| formula | system | theory | remark | result |
|---|---|---|---|---|
| Si(100)(2×1) with two Cl atoms per dimer (one on each Si) | etch step (*Si)SiCl3 + H2O(g) → *SiH + SiCl3(OH)(g) (H2O breaking the last Si-Si back bond; once the site has reacted with 2 Cl2), A_cell = 1.18 nm² | r²SCAN+rVV10 | includes the strain of a crowded layer; the saddle covers only part of the step; the saddle may be that of another motion | ZPE correction to Ea (adsorbed state → TS) -0.01 eV; ZPE correction to the transition-state energy relative to the separated reactants 0.07 eV |
| α-cristobalite SiO2(101) with a single-silanol surface concentration of 4.9 × 10¹⁴ cm⁻² | reaction Al-O-H* + Zr(NMe2)4 → Al-O-Zr(NMe2)3* + HNMe2 (next cycle's ligand exchange; following O-H* + AlMe3 → O-AlMe2* + CH4 and then O-AlMe2* + H2O → O-AlMe(OH)* + CH4 and then O-AlMe(OH)* + H2O → O-Al(OH)2* + CH4; the grafted Al is bonded to one O and one OH of the surface), A_cell = 1.63 nm² | r²SCAN+rVV10 | other bonds change too; the starting surface has a lower form | ΔZPE (adsorbed reactants → transition state) -0.12 eV; zero-point energy correction to the transition-state energy relative to the separated reactants -0.04 eV; zero-point vibrational energy (ZPVE) correction to the energy of reaction, from separated reactants to separated products 0.05 eV |
| Ge(110), with one H on each top Ge atom | etch step (*Ge)(*GeH)2Ge(CH3) + HCl(g) → (*Ge)(*GeH)GeCl(CH3) + *GeH2 (HCl breaking the Ge-Ge chain bond), 1.36 nm² cell | r²SCAN+rVV10 | - | ZPE correction to Ea (adsorbed state → TS) -0.04 eV; ZPE correction to the transition-state energy relative to the separated reactants -0.02 eV; ZPE correction to the reactant adsorption energy 0.02 eV; ZPE correction to the reaction energy (separated reactants → product) 0.04 eV |
| β-Si3N4(0001) with 6.0 F and 6.0 NH per nm² | etch step (*N)2(*NH)SiF + FNO(g) → (*N)2SiF2 + *NH(NO) (FNO breaking the Si-N back bond (to *NH)), 1.50 nm² cell | r²SCAN+rVV10 | - | ZPE correction to Ea (adsorbed state → TS) 0.04 eV; ZPE correction to the transition-state energy relative to the separated reactants 0.06 eV; ZPE correction to the reactant adsorption energy 0.02 eV; ZPE correction to the reaction energy (separated reactants → product) 0.10 eV |